First-principles data

Task: estimate the LAK ΔSCF on r2SCAN geometries result for a Zn atom (neighbours O at 1.94, 1.94, 1.95 and 1.98 Å; nearest metal Zn at 3.03 Å; 2.07 Å from the defect) at an O vacancy (charge +2; the missing O was bonded to 1 In, 1 Ga and 1 Zn; nearest metals In at 1.7 Å, Zn at 2.1 Å, Zn at 3.0 Å, Ga at 3.1 Å and Ga at 3.4 Å) in amorphous form of InGaZnO4 (remark: not checked against measurements; a learned potential made the glass; includes a lasting rearrangement of the glass; without the cell's charged background, about 0.2 eV higher per unit of positive charge).
Answer: ΔBE(Zn 2p) relative to the Zn mean in the defect-free film -0.79 eV